{"formula": "hexagonal Gd2O3", "expt.": "Gd2O3 (Ia-3): band gap = 5.3 eV (approximate)", "xc": "r2SCAN", "calculated band gap [eV]": 4.1}